Calculated properties

Formula & Space group & System & Theory & Remark & Result \\
\hline
Pd$_{5}$InGe (palladium indium germanide) & No. 123 & Zn incorporated on the Pd sublattice (Zn$_{\mathrm{Pd}}$) (12-fold site), 1 in every 20 substituted & PBEsol & - & DOS within ~0.4 eV of E$_{F}$ 0.248 states/eV per atom \\
ordered PtSe$_{1.5}$Te$_{0.5}$ & No. 10 & Br incorporated on the Te sublattice (Br$_{\mathrm{Te}}$), 1 in every 4 substituted & rVV10 & - & DOS within ~0.4 eV of E$_{F}$ 0.380 states/eV per atom \\
HfTaSnS$_{6}$ (hafnium tantalum tin sulfide) & No. 156 & F incorporated on the S sublattice (F$_{\mathrm{S}}$) (site 3 of 6), 1 in every 24 substituted & HISS & - & DOS within ~0.4 eV of E$_{F}$ 0.257 states/eV per atom \\
Ti$_{8}$Co$_{3}$Ag intermetallic & No. 123 & Cu incorporated on the Ag sublattice (Cu$_{\mathrm{Ag}}$), 1 in every 4 substituted & r2SCAN & - & DOS within ~0.4 eV of E$_{F}$ 0.749 states/eV per atom; spin polarisation in the vicinity of the Fermi level 3.89 %; maximum site-projected spin moment 1.223 Bohr magnetons \\
ZrPd$_{14}$Au intermetallic & No. 123 & neutral Au-on-Pd antisite defect (Au$_{\mathrm{Pd}}$) (site 5 of 5), periodic cell with 32 atoms & PBEsol & - & DOS within ~0.4 eV of E$_{F}$ 1.135 states/eV per atom \\
TaNiGe (tantalum nickel germanide) & No. 189 & neutral Ta-on-Ni antisite defect (Ta$_{\mathrm{Ni}}$), periodic cell with 27 atoms & r2SCAN & - & DOS within ~0.4 eV of E$_{F}$ 0.545 states/eV per atom \\
Ba$_{2}$TiFeO$_{6}$ (barium titanium iron oxide) & No. 225 & - & HSE06 & - & DOS within ~0.4 eV of E$_{F}$ 0.136 states/eV per atom; spin polarisation in the vicinity of the Fermi level 92.30 %; maximum site-projected spin moment 3.806 Bohr magnetons \\
Sc$_{2}$AsS & No. 166 & Mo incorporated on the Sc sublattice (Mo$_{\mathrm{Sc}}$), 1 in every 14 substituted & PBEsol & - & DOS within ~0.4 eV of E$_{F}$ 0.363 states/eV per atom \\
Mg$_{2}$Ga intermetallic & No. 189 & Pb incorporated on the Mg sublattice (Pb$_{\mathrm{Mg}}$) (13-fold site), 1 in every 18 substituted & TM & doubtful & DOS within ~0.4 eV of E$_{F}$ 0.348 states/eV per atom \\
WRh3 & P63/mmc & Sr substituting for Rh, 8.33% Sr & r2SCAN+SOC & - & DOS within ~0.4 eV of E$_{F}$ 0.745 states/eV per atom \\
In$_{3}$Au$_{4}$Sb$_{3}$Bi$_{2}$ & No. 8 & - & HSE12s & - & DOS within ~0.4 eV of E$_{F}$ 0.315 states/eV per atom \\
Hf$_{12}$ZrAl$_{3}$ intermetallic & No. 123 & neutral vacancy on the Hf sublattice (V$_{\mathrm{Hf}}$) (site 1 of 5), periodic cell with 32 atoms & r2SCAN & - & DOS within ~0.4 eV of E$_{F}$ 0.952 states/eV per atom \\
PdNi$_{4}$Cu$_{3}$ intermetallic & No. 13 & Au incorporated on the Cu sublattice (Au$_{\mathrm{Cu}}$) (site 1 of 2), 1 in every 12 substituted & r2SCAN & - & DOS within ~0.4 eV of E$_{F}$ 0.849 states/eV per atom; spin polarisation in the vicinity of the Fermi level -62.24 %; cell spin magnetic moment 11.35 Bohr magnetons; maximum site-projected spin moment 0.771 Bohr magnetons \\
ScRu$_{2}$Ge$_{2}$ (scandium ruthenium germanide) & No. 139 & - & PBEsol & - & DOS within ~0.4 eV of E$_{F}$ 0.588 states/eV per atom; Hill-averaged shear modulus G$_{H}$ 44.14 GPa; aggregate Young's modulus Y (VRH) 121.0 GPa; elastic stiffness constant C$_{11}$ 205.7 GPa; elastic stiffness constant C$_{12}$ 120.5 GPa; elastic stiffness constant C$_{13}$ 133.3 GPa \\
alpha-MoB2 & P6/mmm & Cr substituting for Mo, 1 in 8 & r2SCAN & - & DOS within ~0.4 eV of E$_{F}$ 0.477 states/eV per atom; spin polarisation in the vicinity of the Fermi level 11.27 %; maximum site-projected spin moment 2.762 Bohr magnetons \\
TiMnCoGa intermetallic & No. 216 & neutral Ga-on-Ti antisite defect (Ga$_{\mathrm{Ti}}$), periodic cell with 32 atoms & PBEsol & - & DOS within ~0.4 eV of E$_{F}$ 0.973 states/eV per atom; spin polarisation in the vicinity of the Fermi level -42.66 %; cell spin magnetic moment 8.282 Bohr magnetons; maximum site-projected spin moment 1.855 Bohr magnetons \\